Simulation summary

When the reaction [C2H5O]* + Hf(NMe2)4 → NMe2* + [C2H5O]Hf(NMe2)3 (Hf(NMe2)4 = tetrakis(dimethylamido)hafnium) at a full inhibitor layer of ethanol (bound by EtOH + OH* → C2H5O* + H2O; 5.4 per nm²), less one molecule per cell, on amorphous Al2O3 with 7.2 OH per 100 Å² of surface (1.11 nm² of surface per supercell) is calculated with HSE06-D3(BJ)//r2SCAN+rVV10 (remark: not checked against measurements; from a constrained structure, not a true saddle; one patch of a glass that a learned potential made; the slab has a lower form), the apparent activation energy relative to the separated reactants is 0.36 eV and the surface reaction barrier starting from the adsorbed state is 1.30 eV.
When the reaction RuO4 → RuO4* (between the inhibitors) at a full inhibitor layer of butanoic acid (bound by nPrCOOH → C4H7O2* + ½ H2; 6.1 per nm²) on pristine Cu(111) (1.48 nm² of surface per supercell) is calculated with rev-vdW-DF2//r2SCAN+rVV10 (remark: not checked against measurements; the inhibitors move aside, over an unknown barrier; the top may be a constrained point on the way into the layer), the apparent activation energy relative to the separated reactants is 1.30 eV.
When the reaction HfCp(NMe2)3 → C11H22HfN3* + H* (by C-H scission; HfCp(NMe2)3 = (cyclopentadienyl)tris(dimethylamido)hafnium) at a full inhibitor layer of trimethylamine (bound by NMe3 → C3H8N* + ½ H2; 3.4 per nm²) on pristine W(110) (1.48 nm² of surface per supercell) is calculated with optB88-vdW//r2SCAN+rVV10 (remark: not checked against measurements; the inhibitors move aside, over an unknown barrier), the apparent activation energy relative to the separated reactants is 0.84 eV, the surface reaction barrier starting from the adsorbed state is 1.71 eV and the shift of the transition-state energy by the inhibitor, inhibited less uninhibited surface, each at its best site is 3.36 eV.
We ran r2SCAN+rVV10 on the reaction [C4H9O3P]H* + RuO4 → [C4H9O3P]ORuO2(OH)* at a full inhibitor layer of butylphosphonic acid (bound by BuPO3H2 + OH* → PC4H10O3* + H2O; 3.4 per nm²), less one molecule per cell, on amorphous SiO2 with 4.1 OH per 100 Å² of surface (1.45 nm² of surface per supercell) (remark: not checked against measurements; one patch of a glass that a learned potential made; the slab has a lower form) and found that its apparent activation energy relative to the separated reactants is 0.55 eV, its surface reaction barrier starting from the adsorbed state is 1.20 eV and its reaction energy before product desorption, relative to the separated reactants is -1.31 eV.
We ran HSE06-D3(BJ)//r2SCAN+rVV10 on the reaction [CH3O3S]* + Hf(NMe2)4 → NMe2* + [CH3O3S]Hf(NMe2)3 (Hf(NMe2)4 = tetrakis(dimethylamido)hafnium) at a full inhibitor layer of methanesulfonic acid (bound by MeSO3H + NH2* → CH3SO3* + NH3; 3.4 per nm²), less one molecule per cell, on amorphous Si3N4 with 4.3 NH2 and 4.3 NH per nm² (1.16 nm² cell) (remark: not checked against measurements; an unconfirmed saddle; its edge-sharing tetrahedra may be unusually reactive; one patch of a glass that a learned potential made; the slab has a lower form) and found that its apparent activation energy relative to the separated reactants is 0.74 eV and its surface reaction barrier starting from the adsorbed state is 1.78 eV.
We ran rev-vdW-DF2//r2SCAN+rVV10 on the reaction [C5H9O2]* + HfCp(NMe2)3 → NMe2* + [C5H9O2]Hf(C5H5)(NMe2)2* (HfCp(NMe2)3 = (cyclopentadienyl)tris(dimethylamido)hafnium) at a full inhibitor layer of pivalic acid (bound by tBuCOOH → C5H9O2* + ½ H2; 3.8 per nm²) on pristine Ru(0001) (1.57 nm² of surface per supercell) (remark: not checked against measurements; from a constrained structure, not a true saddle; its electronic state is in doubt) and found that its apparent activation energy relative to the separated reactants is 4.09 eV and its surface reaction barrier starting from the adsorbed state is 4.64 eV.
We ran ωB97M-V//r2SCAN+rVV10 on the reaction O-H* + Hf(MeCp)2Me2 → O-Hf(MeCp)2Me* + CH4 (Hf(MeCp)2Me2 = dimethylbis(methylcyclopentadienyl)hafnium) at a full inhibitor layer of aniline (bound by aniline + OH* → C6H6N* + H2O; 4.2 per nm²) on amorphous HfO2 with 6.7 OH per 100 Å² of surface (1.19 nm² of surface per supercell) (remark: not checked against measurements; from a constrained structure, not a true saddle; one patch of a glass that a learned potential made) and found that its apparent activation energy relative to the separated reactants is 4.24 eV and its shift of the transition-state energy by the inhibitor, inhibited less uninhibited surface, each at its best site is 4.67 eV.
We ran HSE06-D3(BJ)//r2SCAN+rVV10 on the reaction [C6H6N]* + MoO2Cl2 → Cl* + [C6H6N]MoO2Cl at a full inhibitor layer of aniline (bound by aniline + OH* → C6H6N* + H2O; 4.3 per nm²) on amorphous InGaZnO4 with 6.9 OH per nm² (1.16 nm² cell) (remark: not checked against measurements; from a constrained structure, not a true saddle; one patch of a glass that a learned potential made; the slab has a lower form) and found that its apparent activation energy relative to the separated reactants is 0.08 eV and its surface reaction barrier starting from the adsorbed state is 0.81 eV.
When the reaction Si-C + H2O → Si-OH + H-C of one molecule with one Si-C bond in Si32C16O48H32 model of organosilicate glass (SiCOH) in which one bridge in four is CH2 (on average for 3 bonds taken as representative) is calculated with r2SCAN on r2SCAN+rVV10 geometries (remark: barely checked against measurements; the glass is a bond-switching model; probably about 0.2 eV too low, to judge by coupled cluster on molecules), the transition-state energy relative to the gas-phase molecule and pristine glass is 2.06 eV and the reaction barrier measured from the molecule's most stable state beside the bond is 2.37 eV.
We ran r2SCAN+rVV10 on the reaction MoO2Cl2 → MoO2Cl* + Cl* at a full inhibitor layer of 1-hexyne (bound by BuCCH → C6H9* + ½ H2; 5.9 per nm²) on bare Mo(110) (1.54 nm² cell) (remark: not checked against measurements; the inhibitors move aside, over an unknown barrier; the top may be a constrained point on the way into the layer) and found that its apparent activation energy relative to the separated reactants is 1.77 eV.
We ran PBE0-D3(BJ) on r2SCAN+rVV10 geometries on the reaction Si-N + H2 → Si-H + H-N of one molecule with one Si-N bond in Si44N62H26 model of a-SiN:H with 20% hydrogen content (on average for 3 bonds taken as representative) (remark: barely checked against measurements; the glass is a bond-switching model; probably about 0.2 eV too low, to judge by coupled cluster on molecules; at some sites the attacked bond doesn't fully break) and found that its transition-state energy relative to the gas-phase molecule and pristine glass is 2.36 eV and its reaction barrier measured from the molecule's most stable state beside the bond is 2.25 eV.
We ran rev-vdW-DF2//r2SCAN+rVV10 on the reaction MoO2Cl2 → MoO2Cl* + Cl* at a full inhibitor layer of diethyl sulfide (bound by Et2S → C2H5S* + C2H5*; 2.2 per nm²), less one molecule per cell, on clean (100) surface of TiN (1.78 nm² of surface per supercell) (remark: not checked against measurements; from a constrained structure, not a true saddle) and found that its apparent activation energy relative to the separated reactants is -2.66 eV, its surface reaction barrier starting from the adsorbed state is 1.21 eV and its shift of the transition-state energy by the inhibitor, inhibited less uninhibited surface, each at its best site is 0.59 eV.
When the reaction Si-O + HCl → Si-Cl + H-O of one molecule with one Si-O bond in amorphous SiOC (9 at.% C, no H, modeled as Si42C10O64) (for one 1.65 Å Si–O bond selected for low transition-state energy, attacked Si coordinated by 3 O and 1 C, leaving O by 2 Si, Si–O–Si angle 92°) is calculated with rev-vdW-DF2 on r2SCAN+rVV10 geometries (remark: barely checked against measurements; the glass is a bond-switching model; probably about 0.2 eV too low, to judge by coupled cluster on molecules; the highest of 2 saddles), the transition-state energy relative to the gas-phase molecule and pristine glass is 0.11 eV and the reaction barrier measured from the molecule's most stable state beside the bond is 0.62 eV.
When the reaction Si-O + NH3 → Si-NH2 + H-O of one molecule with one Si-O bond in organosilicate glass (SiCOH) with CH3/Si = 1 (Si22C22O33H66 model) (one bond selected for low TS and product energies, r = 1.65 Å, CN(attacked Si) = 3 O + 1 C, CN(leaving O) = 2 Si, angle at the leaving atom 128°) is calculated with PBE0-D3(BJ) on r2SCAN+rVV10 geometries (remark: barely checked against measurements; the glass is a bond-switching model; probably about 0.2 eV too low, to judge by coupled cluster on molecules), the transition-state energy relative to the gas-phase molecule and pristine glass is 0.95 eV and the reaction barrier measured from the molecule's most stable state beside the bond is 1.14 eV.